Crystal; Space group; System; Theory; Remark; Result
Co-doped Σ7 (321)[-111] symmetric tilt grain boundary in fcc Rh; -; solute swapped for a Rh atom 2.4 Å from the plane of the boundary, one per 0.81 nm² of boundary area; DFT (r2SCAN); this method missed its lab check; impurity segregation energy with respect to the substitutional position in bulk Rh (negative = attractive) -0.03 eV
HfZrO4; Pc; Al on Zr's site next to Si on Hf's site, polar orthorhombic phase, Hf and Zr in alternate (001) planes, charge -1, atom: Al with 6 O at 1.90 to 2.10 Å, part of the defect; PBEsol ΔSCF on r2SCAN geometries; such values missed their lab check, which had only other elements; Al 2p BE shift referenced to the aluminum-on-hafnium defect with charge -1 -0.16 eV